[rSCAN] monoclinic Al2GaAsSb2 [Cm, no. 8], (010) facet, 4.2 Å film: electron affinity = 3.7 eV
[PBEsol] tetragonal ordered Cs0.5K0.5CaBi [P4mm, no. 99]: elastic constant C44 = 4.59 GPa, Poisson's ratio (Hill average) = 0.299, longitudinal speed of sound in a polycrystal = 2.516 km/s, transverse speed of sound in a polycrystal = 1.347 km/s, elastic Debye temperature = 129.0 K
[HSE06] tetragonal Pd2Te [I4/mmm, no. 139], (001) facet, 12.3 Å film (remark: doubtful: it includes the strain energy of another functional's geometry): surface energy = 1.0 J/m2
[PBEsol] tetragonal CoFe6Mn [I4/mmm, no. 139], neutral point defect V_Co, 32-atom cell: density of states within about 0.4 eV of the Fermi level = 1.130 states/eV per atom, spin polarisation near the Fermi level = 30.91 %, net spin moment of the cell = 61.77 μB, largest spin moment on one atom = 2.263 μB
[r2SCAN] CrAl12 [Im-3], (001) surface, 3.7 Å film: density of states within about 0.2 eV of the Fermi level = 0.405 states/eV per atom, spin polarisation near the Fermi level = -23.30 %, largest spin moment on one atom = 3.526 μB
[HSE06] La2AsSb [P4/mmm]: density of states within about 0.2 eV of the Fermi level = 0.048 states/eV per atom
[HSE06] BaSrCrO4 [P21/m]: net magnetic moment = 0.3 μB/atom
[r2SCAN] TiMo5Al2 [R-3m], Ga substituting for Al, 1 in 8: substitution energy = 0.3 eV
[PET-MAD-S 1.6+D3(BJ) (machine-learned potential)] monoclinic GaIn6As3Sb4 [Cm, no. 8]: elastic Debye temperature = 216.1 K
[mBEEF] trigonal CV2 [P-3m1, no. 164], point defect Cd_V, 1 in 18: density of states within about 0.4 eV of the Fermi level = 0.525 states/eV per atom
[PET-OMat-S (machine-learned potential)] orthorhombic AuCuMn2Zr12 [Cmmm, no. 65]: formation energy = -0.1 eV/atom
[HISS] Be2Re [P63/mmc], (10-10) surface, 3.8 Å film: density of states within about 0.2 eV of the Fermi level = 0.259 states/eV per atom
[HSE06] tetragonal Cu2Os2LaC [P4/mmm, no. 123]: density of states within about 0.4 eV of the Fermi level = 0.512 states/eV per atom
[PBEsol] tetragonal ordered W0.5Mo0.5Al [P4mm, no. 99], neutral point defect V_W, 32-atom cell, from the pure elements: formation energy = 2.7 eV
[PET-OMat-S (machine-learned potential)] triclinic Sb2CrS6 [P-1, no. 2], point defect Se_S (next to 1 Cr and 2 Sb), 1 in 24 (remark: doubtful: it includes the strain energy of another functional's geometry): substitution energy = 0.1 eV
[r²SCAN+SOC] tetragonal In2Ir2La [I4/mmm, no. 139], (100) facet, 6.4 Å film: density of states within about 0.2 eV of the Fermi level = 0.744 states/eV per atom
[r2SCAN] WMn2Si [P4/mmm]: lattice constant a = 4.029 Å, lattice constant c = 2.941 Å
[WC] beta-TaNO [P2_1/c, no. 14], (100) facet, 14.7 Å film: ionization energy = 6.6 eV
[PBEsol] rhombohedral GaV2C [R3m, no. 160], (11-20) facet, 7.2 Å film: density of states within about 0.2 eV of the Fermi level = 0.772 states/eV per atom
[optPBE-vdW] rhombohedral Cu3Na2KP2 [R-3m, no. 166], point defect Pd_Cu, 1 in 12: substitution energy = 0.0 eV
[r²SCAN+rVV10] beta-GaSe [P63/mmc], Co substituting for Se, 1 in 16 (remark: doubtful: the moment doesn't fit the electron count, so bands are partly filled on this k-mesh): net spin moment of the cell = 1.375 μB, largest spin moment on one atom = 1.773 μB
[rev-vdW-DF2] rhombohedral Mo4NbTa2Ti [R-3m, no. 166], neutral point defect Ti_Ta, 32-atom cell: density of states within about 0.4 eV of the Fermi level = 1.057 states/eV per atom
[r2SCAN] tetragonal Ir2Mo5Ti [P-4m2, no. 115], neutral point defect V_Ir, 32-atom cell, from the pure elements: formation energy = 4.1 eV
[r²SCAN0] rhombohedral Zn5Hg2S6Te [R3m, no. 160], neutral point defect V_Hg (site 1 of 2), 42-atom cell: calculated widest gap near the Fermi level = 1.444 eV, calculated gap between filled and empty levels = 0.000 eV, largest spin moment on one atom = 0.119 μB
[PBEsol] PtPdNi4 [F-43m], neutral Pd vacancy, 24-atom cell, from the pure elements: formation energy = 2.1 eV
[MACE-MPA-0 (machine-learned potential)] orthorhombic MoRhO5 [Pmma, no. 51]: volume = 12 Å³/atom
[HISS] Fe8Zn [I4/mmm], neutral B interstitial, 27-atom cell (remark: doubtful): net spin moment of the cell = 65.05 μB
[r2SCAN] monoclinic In4Mg4Ba5 [C2/m, no. 12], (101) facet, 14.1 Å film: surface energy = 0.6 J/m2
[MACE-MPA-0 (machine-learned potential)] trigonal Bi3Ni2CoLa9 [P-3m1, no. 164]: formation energy = -0.5 eV/atom
[r²SCAN+D3(BJ)] rhombohedral SnAs [R3m, no. 160], 2D sheet, 3 layers: cleavage energy = 0.3 J/m2
[HSE06] Cd3Zn2Se2Te3 [R3m], (11-20) surface, 4.4 Å film: mean distance to the nearest neighbour = 2.565 Å, distance between the film's outermost nuclei = 3.009 Å, shortest distance between two atoms = 2.409 Å
[PBEsol] tetragonal SnLaMg2Ge [I4mm, no. 107], (100) facet, 13.2 Å film: work function = 3.7 eV